1. the gas-phase reaction GeH3(OEt) → GeH4 + MeCHO: CCSD(T)//PBE0-D3(BJ) (remark: not checked against measurements) enthalpy of activation at 298 K (one step) 273.5 kJ mol⁻¹
2. gas-phase reaction Al(CH2CHCH2)(CH3)2 → AlH(CH3)2 + CH2CCH2: ωB97M-V//PBE0-D3(BJ) (remark: this method missed its lab check on main-group barriers; a bond opens before this saddle, over an unknown barrier) activation enthalpy at 298 K (one step) 183.4 kJ mol⁻¹
3. gas-phase reaction Al(acac)3 + HF → AlF(acac)2 + Hacac, acac: acetylacetonato: ωB97M-V//PBE0-D3(BJ) (remark: not checked against measurements; the barrier from the reactants' complex may be much higher) ΔH‡ (298 K), one step, relative to separated reactants 106.7 kJ mol⁻¹, Gibbs free energy of activation at 298 K and 1 bar (one step, relative to separated reactants) 145 kJ mol⁻¹, Gibbs free energy of activation at 500 K and 1 bar (one step, relative to separated reactants) 173 kJ mol⁻¹, Gibbs free energy of activation at 700 K and 1 bar (one step, relative to separated reactants) 201 kJ mol⁻¹
4. gas-phase reaction Si(NMe2)3(NEtMe) → SiH(NMe2)3 + MeN=CHMe: ωB97M(2)//PBE0-D3(BJ) (remark: not checked against measurements) enthalpy of activation at 298 K (one step) 311.5 kJ mol⁻¹